Calculated properties

PBEsol predicts that CuSb2Sn (I-42d, no. 122) has a c33 of 63.45 GPa, a c44 of 10.42 GPa and a Hill-averaged Poisson ratio of 0.429.